DFT results

short-circuited TiN(111)/Al<sub>0.67</sub>Sc<sub>0.33</sub>N(0001)/TiN(111) capacitor with a wurtzite film and Ti-terminated electrodes, 8 cation planes thick, ordered alloy with zigzag chains of the rarer cation, rock-salt TiN strained to fit the film, abrupt single-domain model, polarized from bottom to top, with one added N atom in the bottom electrode, one per 55 Å², neutral cell, planes counted from the interface that the polarization points away from | r2SCAN+rVV10 (remark: not checked against measurements; the electrode is strained by up to 5.6%; an electrode reconstructed; the added atom left the layer that it was put in) | layer-resolved defect-induced band shift vs. E<sub>F</sub> (cation layer 7) 0.00 eV | layer-resolved defect-induced band shift vs. E<sub>F</sub> (cation layer 8) 0.02 eV
short-circuited RhAl(110)/wurtzite AlN(0001)/RhAl(110) capacitor, 8 cation planes thick, CsCl-type RhAl strained to fit the film, abrupt single-domain model, polarized from bottom to top, with one N moved from the film's outermost layer into the electrode at the top interface, one per 83 Å², neutral cell, planes counted from the interface that the polarization points away from | r2SCAN+rVV10 (remark: not checked against measurements; the electrode is strained by up to 6.4%) | layer-resolved defect-induced band shift vs. E<sub>F</sub> (cation layer 7) -0.19 eV | layer-resolved defect-induced band shift vs. E<sub>F</sub> (cation layer 8) -0.22 eV